Calculated properties

Q: What does r2SCAN give for Mg2Cd3AgCu2 in C222?
A: The mass density is 7.438 g/cm3, the avg. NN distance r_NN is 2.864 Å, the cell parameter a is 5.854 Å, the b-axis length is 8.097 Å, the unit-cell parameter c is 5.847 Å and the Ag–neighbour distance averaged over the 12 closest atoms is 2.895 Å.

Q: What does r2SCAN give for monoclinic AlInB4N2Sb4 in Cm, #8?
A: The mass density is 5.796 g/cm3, the avg. NN distance r_NN is 1.987 Å, the cell parameter a is 18.94 Å, the b-axis length is 3.583 Å, the unit-cell parameter c is 6.261 Å and the cell angle beta (conventional cell) is 109.2 °.

Task: estimate the HSE06 result for monoclinic CdHg2Zn2S5 in Cm, #8.
Answer: mass density 5.731 g/cm3, avg. NN distance r_NN 2.412 Å, cell parameter a 13.43 Å, b-axis length 4.022 Å, unit-cell parameter c 9.905 Å and cell angle beta (conventional cell) 119.4 °

Q: What does r2SCAN+D3(BJ) give for monoclinic AlInSe2 in Cm, #8?
A: The mass density is 4.607 g/cm3, the avg. NN distance r_NN is 2.466 Å, the cell parameter a is 16.88 Å, the b-axis length is 3.852 Å, the unit-cell parameter c is 6.704 Å and the cell angle beta (conventional cell) is 97.62 °.